Relaxed structures from a DFT study of these cases:
- an N vacancy with added H near the interface of SiO2 on GaN(1-100)
- an N vacancy near the interface of SiO2 on GaN(1-100)

They can include metastable forms and reference structures, such as a clean host or a free molecule. Learned potentials proposed many of the starting structures, and made any amorphous part.

A periodic cell (Ga80H5N79O70Si35, charge +4), relaxed in r2SCAN:
269
Lattice="12.7344 0 0 0 10.3688 0 -0.7418 0.9081 25.2844" pbc="T T T"
N 10.874 4.701 0.484
Ga 10.892 2.724 0.604
Ga 1.394 2.784 0.635
N 1.381 4.738 0.643
N 4.57 4.824 0.593
Ga 10.928 7.93 0.628
Ga 1.391 8.03 0.604
N 10.845 9.886 0.617
N 1.456 10.015 0.571
N 7.71 4.616 0.704
Ga 7.736 8.003 0.67
Ga 4.587 2.868 0.759
Ga 4.543 8.045 0.752
N 4.614 10 0.793
Ga 7.724 2.691 0.917
N 7.692 9.964 0.882
Ga 12.516 0.233 1.462
Ga 12.485 5.423 1.471
N 2.971 2.225 1.644
N 12.509 2.181 1.552
Ga 6.152 5.422 1.628
Ga 9.32 5.367 1.569
Ga 2.962 5.47 1.55
N 9.34 7.312 1.615
N 2.924 7.41 1.649
N 12.54 7.374 1.573
Ga 9.335 0.205 1.697
Ga 2.981 0.275 1.653
N 9.39 2.148 1.719
N 6.149 7.362 1.652
Ga 6.139 0.258 1.8
N 6.103 2.198 1.803
N 12.501 4.788 3.346
Ga 12.507 2.826 3.382
N 2.964 4.811 3.404
N 9.335 4.776 3.43
Ga 9.343 7.981 3.439
Ga 12.523 8.017 3.396
N 12.518 9.977 3.354
Ga 9.36 2.824 3.501
Ga 2.959 2.857 3.455
N 6.142 4.803 3.475
Ga 2.939 8.028 3.464
Ga 6.15 8.005 3.478
N 9.343 9.934 3.511
N 2.959 9.985 3.474
Ga 6.138 2.854 3.567
N 6.141 9.951 3.586
Ga 10.955 0.237 4.341
Ga 1.347 0.26 4.325
Ga 1.351 5.44 4.297
Ga 10.94 5.432 4.315
Ga 7.757 0.238 4.415
Ga 4.534 0.258 4.413
N 1.352 2.213 4.355
N 4.527 2.209 4.43
N 7.761 2.194 4.432
N 10.956 2.19 4.394
Ga 7.751 5.433 4.359
Ga 4.536 5.451 4.354
N 1.35 7.39 4.388
N 4.537 7.395 4.399
N 7.752 7.376 4.4
N 10.949 7.379 4.374
Ga 1.359 2.859 6.17
Ga 4.545 2.863 6.224
Ga 7.751 2.854 6.231
Ga 10.934 2.854 6.196
N 1.36 4.812 6.17
N 4.549 4.814 6.212
N 7.747 4.806 6.219
N 10.93 4.808 6.187
Ga 1.363 8.042 6.2
Ga 4.544 8.041 6.215
Ga 7.746 8.035 6.213
Ga 10.943 8.035 6.191
N 1.359 9.996 6.194
N 10.937 9.986 6.211
N 4.543 9.988 6.253
N 7.747 9.983 6.263
Ga 2.945 0.274 7.101
Ga 6.141 0.268 7.123
Ga 9.347 0.27 7.106
Ga 12.519 0.271 7.1
N 2.943 2.223 7.123
N 6.151 2.221 7.15
N 12.513 2.221 7.136
Ga 2.946 5.461 7.083
Ga 6.146 5.457 7.094
Ga 9.345 5.454 7.091
Ga 12.517 5.46 7.083
N 9.352 7.403 7.142
N 9.346 2.222 7.165
N -0.211 7.41 7.183
N 2.948 7.411 7.162
N 6.143 7.406 7.156
Ga -0.224 2.882 8.928
Ga 2.963 2.882 8.914
Ga 6.149 2.878 8.949
N 2.95 4.835 8.945
Ga 9.352 8.068 8.938
Ga 9.324 2.879 8.968
N -0.219 4.837 8.962
N 6.148 4.832 8.964
N 9.342 4.831 8.974
Ga -0.191 8.065 8.998
Ga 2.959 8.066 8.975
Ga 6.127 8.064 8.961
N -0.219 10.014 8.981
N 2.959 10.01 8.963
N 6.139 10.008 8.985
N 9.329 10.017 8.986
N 1.365 2.227 9.841
Ga 1.375 5.515 9.836
Ga 4.544 5.487 9.83
Ga 7.734 5.462 9.829
Ga 10.937 5.49 9.83
Ga 1.393 10.642 9.839
Ga 7.72 10.681 9.847
Ga 10.918 10.669 9.822
N 4.557 2.236 9.858
N 7.731 2.263 9.945
N 10.922 2.251 9.921
N 4.534 7.438 9.95
N 7.767 7.412 9.876
N 10.925 7.436 9.947
Ga 4.54 10.652 9.87
N 1.403 7.458 10.013
Ga 4.548 2.902 11.638
Ga 1.421 2.966 11.578
Ga 7.704 8.127 11.615
Ga 10.903 2.937 11.707
N 1.369 4.906 11.675
N 4.553 4.859 11.658
Ga 10.985 8.085 11.744
N 1.378 9.986 11.749
N 4.503 10.029 11.718
N 7.719 10.048 11.702
Ga 7.686 2.881 11.777
N 7.749 4.843 11.753
N 10.908 4.884 11.754
Ga 4.525 8.094 11.773
N 10.94 10.019 11.753
Ga 1.436 8.051 11.89
Ga -0.189 10.784 12.326
Ga 9.315 5.594 12.434
N 2.946 2.303 12.525
N 9.332 2.236 12.635
N -0.176 2.289 12.563
Ga 6.105 5.449 12.622
Ga 2.982 5.484 12.607
O -0.214 7.343 12.612
N 6.202 7.403 12.579
Ga 9.307 10.68 12.577
N 6.09 2.216 12.739
Ga -0.188 5.422 12.66
Ga 6.089 10.624 12.659
Ga 2.962 10.697 12.723
N 9.389 7.485 12.792
N 3.016 7.442 13.049
H 9.357 2.492 13.623
O 2.886 4.558 14.137
Si 0.021 2.852 14.216
Si 2.9 2.97 14.155
O -0.279 4.43 14.214
O 6.088 4.507 14.181
Si 6.197 8.014 14.218
O 6.043 9.602 14.187
O 9.256 9.853 14.22
H 2.804 10.366 14.197
Si 5.775 2.945 14.337
Si 8.989 8.298 14.277
O 1.489 2.43 14.765
O 4.285 2.478 14.824
Si 3.48 7.537 14.844
O 5.053 7.085 14.874
O 7.657 7.646 14.88
O 11.665 1.929 15.021
O 10.062 5.46 15.285
O 6.702 2.301 15.469
O 3.625 8.963 15.644
O 10.038 8.041 15.685
O 2.616 6.56 15.81
H 10.397 8.901 15.996
Si 10.753 6.614 16.187
O 12.252 6.992 16.371
Si 11.496 1.997 16.63
O 8.129 4.094 16.629
Si 9.625 4.506 16.602
Si 7.296 2.683 16.903
O 10.66 3.376 16.903
O 10.687 0.736 17.227
O 8.221 1.407 17.155
O 0.188 2.202 17.292
Si 3.917 9.14 17.255
Si 2.803 6.38 17.441
O 10.07 5.885 17.576
O 0.458 9.098 17.604
O 2.822 10.257 17.692
Si 0.135 7.541 17.833
O 3.693 7.651 17.878
O 5.324 9.581 17.939
O 3.449 5.012 17.987
O 1.317 6.511 18.11
Si 9.343 0.904 18.174
O 6.412 3.07 18.158
Si 1.523 9.903 18.575
O 9.001 9.83 18.744
O 11.603 7.43 18.845
Si 0.553 2.325 18.88
O 1.707 3.387 19.002
Si 10.3 6.575 19.22
O 0.948 0.827 19.315
O 9.524 2.08 19.26
Si 3.151 4.012 19.258
O 4.217 2.815 19.375
O 8.942 7.371 19.381
Si 5.788 2.537 19.569
O 1.888 8.782 19.647
Si 5.618 9.831 19.552
O 6.128 0.98 19.704
O 12.002 2.842 19.688
Si 8.499 8.851 19.942
O 6.891 8.922 20.052
O 10.58 5.436 20.262
Si 10.694 2.218 20.401
O 4.263 9.663 20.433
O 3.109 4.772 20.665
O 11.023 11.083 20.815
O 6.436 3.249 20.861
O 3.583 7.279 20.939
Si 2.975 8.738 20.853
O 5.554 5.663 21.163
O 8.251 5.082 21.262
O 9.392 9.097 21.264
O 10.168 3.227 21.535
Si 3.968 5.845 21.497
Si 6.725 4.645 21.628
Si 9.812 4.802 21.587
O 12.046 8.859 21.821
Si 10.749 9.84 21.822
O 2.06 9.089 22.11
Si 0.596 9.216 22.805
O 10.393 5.511 22.919
O 3.533 5.734 23.057
O 0.325 10.808 23.081
O 6.668 4.644 23.235
O 10.547 10.491 23.263
O 2.626 0.872 23.805
O 8.211 11.02 23.792
O 8.286 6.562 23.911
O 5.427 11.055 23.854
O 5.635 6.827 24.099
Si 1.089 1.258 24.226
Si 9.877 6.413 24.188
O 0.576 8.366 24.164
Si 9.729 1.052 24.27
O 0.757 2.818 24.322
Si 6.898 5.862 24.269
Si 4.042 6.601 24.327
O 10.44 7.893 24.346
O 10.051 2.621 24.357
H 7.079 8.702 24.45
Si 6.858 1.144 24.521
Si 4.027 1.289 24.465
O 4.076 2.885 24.502
O 3.46 8.075 24.471
O 6.97 2.714 24.651
H 0.659 6.005 24.967

A periodic cell (Ga80H5N79O70Si35, charge +4), relaxed in r2SCAN:
269
Lattice="12.7344 0 0 0 10.3688 0 -0.7418 0.9081 25.2844" pbc="T T T"
N 10.878 4.703 0.47
Ga 10.892 2.727 0.6
Ga 1.393 2.785 0.636
N 1.382 4.74 0.645
N 4.57 4.828 0.597
Ga 10.927 7.934 0.629
Ga 1.389 8.032 0.602
N 10.843 9.889 0.623
N 1.454 10.017 0.575
N 7.711 4.618 0.707
Ga 7.735 8.007 0.671
Ga 4.586 2.872 0.761
Ga 4.542 8.05 0.757
N 4.613 10.004 0.798
Ga 7.723 2.695 0.918
N 7.691 9.968 0.886
Ga 12.514 0.236 1.461
Ga 12.482 5.425 1.465
N 2.97 2.229 1.648
N 12.507 2.184 1.555
Ga 6.154 5.426 1.629
Ga 9.324 5.369 1.561
Ga 2.962 5.473 1.551
N 9.34 7.313 1.618
N 12.539 7.376 1.577
Ga 9.334 0.208 1.698
Ga 2.978 0.278 1.653
N 9.39 2.152 1.721
N 2.921 7.413 1.653
N 6.149 7.366 1.657
Ga 6.138 0.262 1.801
N 6.101 2.202 1.806
N 12.497 4.791 3.347
Ga 12.503 2.829 3.382
N 2.961 4.814 3.409
N 9.334 4.78 3.43
Ga 9.34 7.983 3.439
Ga 12.52 8.019 3.396
N 12.515 9.98 3.358
Ga 9.357 2.828 3.5
Ga 2.956 2.86 3.457
N 6.141 4.806 3.479
Ga 2.936 8.031 3.466
Ga 6.148 8.008 3.48
N 9.34 9.937 3.514
N 2.955 9.988 3.477
Ga 6.136 2.858 3.569
N 6.138 9.954 3.589
Ga 10.951 0.239 4.341
Ga 1.342 0.263 4.325
Ga 1.347 5.443 4.297
Ga 10.937 5.435 4.315
Ga 7.755 0.241 4.415
Ga 4.53 0.26 4.412
N 1.348 2.216 4.36
N 4.523 2.212 4.434
N 7.759 2.198 4.436
N 10.953 2.193 4.398
Ga 7.75 5.436 4.361
Ga 4.535 5.455 4.356
N 1.346 7.392 4.393
N 4.534 7.398 4.403
N 7.749 7.379 4.405
N 10.946 7.382 4.379
Ga 1.353 2.862 6.172
Ga 4.541 2.866 6.226
Ga 7.746 2.857 6.234
Ga 10.927 2.857 6.197
N 1.355 4.816 6.178
N 4.547 4.817 6.218
N 7.742 4.809 6.228
N 10.924 4.811 6.193
Ga 1.358 8.045 6.203
Ga 4.541 8.043 6.216
Ga 7.74 8.037 6.216
Ga 10.937 8.038 6.194
N 1.353 9.998 6.197
N 10.932 9.989 6.214
N 4.536 9.991 6.254
N 7.742 9.985 6.264
Ga 2.939 0.276 7.1
Ga 6.135 0.27 7.12
Ga 9.341 0.272 7.107
Ga 12.513 0.273 7.101
N 2.937 2.225 7.128
N 12.507 2.225 7.142
Ga 2.946 5.464 7.082
Ga 6.142 5.461 7.105
Ga 9.339 5.457 7.097
Ga 12.509 5.464 7.085
N 9.348 7.406 7.148
N 6.145 2.225 7.155
N 9.342 2.225 7.172
N 2.944 7.413 7.166
N 6.137 7.408 7.162
N 12.518 7.412 7.189
Ga -0.235 2.886 8.931
Ga 2.959 2.882 8.917
Ga 9.339 8.07 8.943
Ga 6.144 2.882 8.952
Ga 9.312 2.881 8.973
N -0.229 4.842 8.975
N 2.951 4.834 8.95
N 6.141 4.835 8.984
N 9.335 4.833 8.989
Ga -0.202 8.069 9.002
Ga 2.96 8.069 8.976
Ga 6.126 8.065 8.969
N -0.229 10.018 8.987
N 2.951 10.013 8.964
N 6.128 10.01 8.977
N 9.321 10.021 8.985
N 1.353 2.227 9.848
Ga 1.378 5.523 9.816
Ga 4.538 5.488 9.849
Ga 7.729 5.473 9.849
Ga 10.922 5.496 9.835
Ga 1.385 10.641 9.836
Ga 7.706 10.682 9.844
Ga 10.904 10.672 9.822
N 4.549 2.239 9.865
N 10.916 2.257 9.932
N 7.758 7.418 9.883
Ga 4.536 10.651 9.866
N 7.722 2.268 9.95
N 4.528 7.436 9.959
N 10.919 7.437 9.955
N 1.4 7.462 10.016
Ga 4.553 2.895 11.646
Ga 1.413 2.962 11.575
Ga 7.723 8.127 11.64
Ga 10.868 2.926 11.718
N 1.372 4.904 11.66
N 4.54 4.854 11.696
N 4.498 10.027 11.709
N 10.92 10.031 11.75
N 7.695 10.054 11.68
Ga 7.676 2.887 11.782
N 7.753 4.847 11.772
N 10.894 4.872 11.81
Ga 4.538 8.092 11.782
Ga 10.942 8.099 11.752
N 1.371 9.995 11.758
Ga 1.443 8.06 11.888
Ga -0.21 10.767 12.325
N 2.937 2.296 12.523
Ga -0.197 5.474 12.545
Ga 9.298 5.626 12.494
N 9.312 2.237 12.642
N -0.198 2.291 12.6
Ga 2.979 5.485 12.625
Ga 6.113 5.463 12.641
O -0.219 7.354 12.593
N 6.2 7.409 12.586
Ga 9.27 10.676 12.584
N 6.079 2.217 12.75
Ga 6.09 10.618 12.662
Ga 2.97 10.677 12.718
N 9.354 7.52 12.771
N 3.009 7.429 13.065
H 9.333 2.483 13.633
O 2.632 4.508 14.147
Si 0.044 2.748 14.248
Si 2.875 2.91 14.152
O 6.071 4.513 14.194
Si 6.216 8.027 14.231
O 5.986 9.606 14.183
O 9.149 9.896 14.201
H 2.842 10.366 14.199
Si 5.783 2.949 14.349
O 0.074 4.454 14.259
Si 9.056 8.322 14.357
H 1.051 4.678 14.473
O 1.494 2.296 14.783
O 4.27 2.542 14.832
O 5.064 7.088 14.876
Si 3.495 7.538 14.871
O 7.665 7.672 14.877
O 11.579 2.09 15.087
O 10.181 5.314 15.225
O 6.67 2.273 15.487
O 10.165 7.958 15.474
O 3.617 8.96 15.661
O 2.645 6.527 15.82
Si 10.752 6.626 16.052
O -0.449 6.808 16.354
O 8.14 4.085 16.532
Si 9.633 4.528 16.591
Si 11.493 2.095 16.729
Si 7.346 2.675 16.884
O 8.315 1.427 17.099
O 10.641 3.432 17.075
O 0.236 2.337 17.263
Si 3.915 9.141 17.276
O 10.781 0.813 17.362
O 9.99 5.954 17.481
Si 2.808 6.369 17.47
O 0.489 9.022 17.528
O 2.811 10.252 17.695
Si 0.115 7.474 17.768
O 3.701 7.644 17.886
O 3.444 4.992 18.002
O 5.318 9.592 17.955
O 1.326 6.49 18.124
Si 9.368 0.917 18.196
O 6.507 3.051 18.175
Si 1.485 9.864 18.529
O 11.594 7.415 18.793
O 8.971 9.855 18.751
Si 0.552 2.327 18.875
O 1.738 3.335 19.093
Si 10.266 6.585 19.129
O 0.859 0.79 19.224
O 9.466 2.076 19.319
O 4.263 2.796 19.313
Si 3.182 3.981 19.274
O 8.924 7.388 19.368
Si 5.829 2.532 19.564
O 1.863 8.791 19.642
Si 5.619 9.828 19.571
O 6.14 0.973 19.735
O 11.983 2.831 19.66
Si 8.494 8.861 19.938
O 6.883 8.914 20.07
O 10.539 5.437 20.176
Si 10.678 2.231 20.408
O 4.257 9.643 20.441
O 3.182 4.718 20.69
Si 2.954 8.729 20.839
O 11.025 11.106 20.844
O 6.418 3.277 20.864
O 3.529 7.253 20.905
O 5.576 5.718 21.179
O 8.249 5.101 21.258
O 9.389 9.107 21.262
O 10.193 3.266 21.537
Si 9.82 4.838 21.54
Si 3.982 5.852 21.496
Si 6.728 4.67 21.627
O 12.041 8.862 21.823
Si 10.743 9.845 21.822
O 2.055 9.081 22.11
Si 0.591 9.214 22.802
O 10.399 5.562 22.873
O 3.542 5.751 23.057
O 0.324 10.806 23.084
O 6.665 4.652 23.236
O 10.546 10.478 23.276
O 2.626 0.871 23.809
O 8.21 11.024 23.797
O 8.288 6.567 23.915
O 5.426 11.056 23.86
O 5.639 6.839 24.116
Si 1.088 1.258 24.225
Si 9.882 6.423 24.167
O 0.574 8.366 24.166
Si 9.73 1.05 24.27
O 0.757 2.818 24.326
Si 6.899 5.867 24.27
Si 4.045 6.61 24.33
O 10.055 2.619 24.359
O 10.442 7.9 24.35
Si 6.857 1.148 24.523
Si 4.026 1.291 24.467
O 4.072 2.887 24.506
O 3.459 8.082 24.478
H 7.083 8.709 24.452
O 6.965 2.718 24.654
H 0.661 6.006 24.969

A periodic cell (Ga80H5N79O70Si35, charge +3, net moment 1 μB), relaxed in r2SCAN:
269
Lattice="12.7344 0 0 0 10.3688 0 -0.7418 0.9081 25.2844" pbc="T T T"
N 10.878 4.705 0.467
Ga 10.892 2.729 0.602
Ga 1.392 2.789 0.641
N 1.382 4.744 0.644
N 4.571 4.831 0.594
Ga 10.926 7.937 0.632
Ga 1.389 8.036 0.603
N 10.841 9.892 0.626
N 1.453 10.022 0.573
N 7.711 4.621 0.704
Ga 7.735 8.009 0.673
Ga 4.586 2.875 0.764
Ga 4.542 8.051 0.758
N 4.613 10.007 0.796
Ga 7.723 2.698 0.92
N 7.69 9.971 0.884
Ga 12.513 0.238 1.468
Ga 12.483 5.427 1.47
N 2.97 2.231 1.646
N 12.507 2.187 1.554
Ga 6.154 5.428 1.632
Ga 9.324 5.371 1.565
Ga 2.962 5.475 1.554
N 9.339 7.315 1.616
N 2.922 7.415 1.649
N 12.54 7.378 1.574
Ga 9.332 0.211 1.703
Ga 2.978 0.28 1.657
N 9.389 2.155 1.719
N 6.149 7.368 1.655
Ga 6.137 0.264 1.804
N 6.101 2.204 1.805
N 12.496 4.791 3.343
Ga 12.502 2.829 3.386
N 2.961 4.815 3.405
N 9.333 4.78 3.426
Ga 9.339 7.984 3.443
Ga 12.519 8.019 3.399
N 12.514 9.98 3.355
Ga 9.356 2.828 3.504
Ga 2.955 2.86 3.46
N 6.14 4.806 3.475
Ga 2.935 8.032 3.467
Ga 6.147 8.009 3.484
N 9.338 9.937 3.512
N 2.954 9.988 3.473
Ga 6.135 2.858 3.572
N 6.137 9.955 3.587
Ga 10.95 0.238 4.348
Ga 1.341 0.262 4.332
Ga 1.347 5.441 4.301
Ga 10.936 5.434 4.319
Ga 7.754 0.24 4.422
Ga 4.527 0.259 4.418
N 1.348 2.216 4.355
N 4.523 2.212 4.43
N 7.757 2.197 4.432
N 10.952 2.192 4.394
Ga 7.749 5.436 4.364
Ga 4.534 5.454 4.359
N 1.346 7.391 4.388
N 4.533 7.397 4.399
N 7.748 7.378 4.401
N 10.945 7.381 4.374
Ga 1.351 2.856 6.176
Ga 4.537 2.861 6.23
Ga 7.746 2.852 6.237
Ga 10.926 2.851 6.201
N 1.354 4.811 6.17
N 4.546 4.813 6.21
N 7.741 4.806 6.221
N 10.922 4.806 6.186
Ga 1.356 8.042 6.205
Ga 4.538 8.041 6.22
Ga 7.74 8.035 6.221
Ga 10.936 8.035 6.197
N 1.351 9.995 6.19
N 10.931 9.986 6.207
N 4.532 9.989 6.251
N 7.742 9.983 6.261
Ga 2.932 0.269 7.114
Ga 6.133 0.265 7.124
Ga 9.345 0.266 7.12
Ga 12.512 0.265 7.112
N 2.936 2.221 7.122
N 6.144 2.221 7.148
N 12.506 2.219 7.134
Ga 2.944 5.459 7.084
Ga 6.14 5.456 7.104
Ga 9.339 5.452 7.101
Ga 12.508 5.457 7.088
N 9.346 7.401 7.143
N 9.34 2.221 7.165
N 2.942 7.409 7.16
N 6.135 7.404 7.156
N 12.516 7.406 7.18
Ga -0.237 2.871 8.934
Ga 2.949 2.869 8.922
N 2.951 4.824 8.938
Ga 9.345 8.069 8.946
Ga 6.141 2.872 8.954
Ga 9.318 2.868 8.977
N -0.231 4.831 8.962
N 6.139 4.827 8.972
N 9.332 4.822 8.978
Ga -0.204 8.062 9.003
Ga 2.95 8.07 8.978
Ga 6.123 8.059 8.97
N -0.23 10.006 8.97
N 2.936 10.011 8.963
N 6.125 10.003 8.97
N 9.331 10.018 8.982
N 1.352 2.218 9.836
Ga 1.377 5.508 9.815
Ga 4.535 5.48 9.842
Ga 7.728 5.462 9.842
Ga 10.922 5.48 9.837
Ga 7.712 10.669 9.84
N 4.547 2.229 9.858
N 10.915 2.249 9.918
N 7.719 2.257 9.941
N 7.755 7.409 9.874
N 10.916 7.421 9.944
Ga 1.356 10.627 9.887
Ga 4.525 10.639 9.864
Ga 10.931 10.658 9.87
N 1.397 7.446 10.002
N 4.524 7.428 9.95
Ga 1.373 2.917 11.584
Ga 4.54 2.881 11.642
N 1.376 4.882 11.645
Ga 7.722 8.119 11.634
Ga 10.901 2.878 11.722
N 4.541 4.842 11.681
Ga 10.945 8.114 11.742
N 1.355 9.994 11.739
N 4.498 10.019 11.703
N 7.689 10.043 11.671
N 10.932 10.027 11.728
Ga 7.683 2.87 11.779
N 7.75 4.834 11.758
N 10.893 4.85 11.791
Ga 4.53 8.088 11.778
Ga 1.431 8.08 11.876
N 2.928 2.287 12.518
Ga -0.195 5.458 12.522
Ga 9.304 5.613 12.463
N 9.313 2.216 12.626
N -0.2 2.299 12.6
Ga 2.972 5.474 12.602
Ga 6.112 5.45 12.626
O -0.221 7.333 12.565
N 6.196 7.396 12.577
Ga 9.297 10.649 12.556
N 6.077 2.207 12.744
Ga 6.087 10.606 12.654
Ga 2.934 10.659 12.696
N 9.349 7.503 12.759
Ga -0.213 10.59 12.757
N 3.01 7.418 13.056
H 9.34 2.454 13.618
Si 2.87 2.91 14.142
O 2.667 4.513 14.136
Si 0.036 2.771 14.225
O 6.07 4.505 14.184
Si 6.213 8.012 14.221
O 5.981 9.59 14.178
O 9.107 9.884 14.183
H 2.869 10.371 14.187
Si 5.775 2.941 14.337
O 0.079 4.492 14.255
Si 9.044 8.311 14.335
H 1.042 4.716 14.48
O 1.484 2.336 14.795
O 4.266 2.533 14.827
Si 3.49 7.53 14.846
O 5.059 7.079 14.876
O 7.661 7.652 14.871
O 11.547 2.21 15.107
O 10.199 5.306 15.239
O 6.664 2.281 15.488
O 10.157 7.959 15.458
O 3.613 8.948 15.654
O 2.633 6.531 15.81
Si 10.753 6.635 16.039
O -0.453 6.821 16.362
O 8.152 4.092 16.529
Si 9.644 4.54 16.605
Si 11.493 2.142 16.736
Si 7.34 2.694 16.878
O 8.293 1.44 17.124
O 10.644 3.466 17.155
O 0.238 2.344 17.282
Si 3.916 9.13 17.26
O 10.776 0.849 17.352
O 9.981 5.981 17.482
Si 2.801 6.37 17.451
O 0.492 9.026 17.544
O 2.822 10.247 17.695
Si 0.114 7.479 17.77
O 3.702 7.636 17.882
O 5.32 9.581 17.945
O 3.434 4.988 17.983
O 1.325 6.493 18.123
Si 9.371 0.935 18.195
O 6.496 3.092 18.165
Si 1.499 9.863 18.533
O 11.599 7.423 18.806
O 8.993 9.867 18.754
Si 0.559 2.322 18.886
O 1.747 3.328 19.112
Si 10.265 6.596 19.121
O 0.876 0.787 19.236
O 9.469 2.08 19.334
Si 3.177 4.004 19.272
O 4.272 2.834 19.353
O 8.926 7.4 19.378
Si 5.84 2.554 19.556
O 1.888 8.79 19.646
Si 5.624 9.846 19.552
O 6.149 0.992 19.693
O 11.998 2.828 19.685
Si 8.501 8.877 19.936
O 6.889 8.939 20.065
O 10.537 5.444 20.169
Si 10.683 2.238 20.416
O 4.266 9.688 20.436
O 3.151 4.785 20.667
Si 2.975 8.76 20.845
O 6.454 3.267 20.866
O 3.593 7.304 20.949
O 11.027 11.114 20.859
O 5.575 5.695 21.172
O 8.254 5.115 21.262
O 9.387 9.117 21.268
O 10.197 3.278 21.542
Si 9.826 4.85 21.537
Si 3.989 5.871 21.497
Si 6.739 4.664 21.628
O 12.045 8.87 21.825
Si 10.744 9.85 21.829
O 2.061 9.109 22.108
Si 0.596 9.229 22.8
O 10.406 5.574 22.869
O 3.545 5.748 23.056
O 0.323 10.82 23.084
O 6.672 4.652 23.236
O 10.548 10.476 23.286
O 2.625 0.88 23.809
O 8.21 11.028 23.796
O 8.29 6.569 23.912
O 5.425 11.061 23.858
O 5.641 6.837 24.106
Si 1.087 1.266 24.229
Si 9.884 6.428 24.168
O 0.582 8.378 24.162
Si 9.73 1.052 24.276
O 0.758 2.827 24.326
Si 6.902 5.868 24.27
Si 4.047 6.61 24.33
O 10.055 2.621 24.359
O 10.442 7.906 24.35
Si 6.857 1.151 24.524
Si 4.026 1.296 24.469
O 4.074 2.892 24.506
O 3.465 8.084 24.474
H 7.08 8.713 24.452
O 6.964 2.721 24.654
H 0.66 6.008 24.967
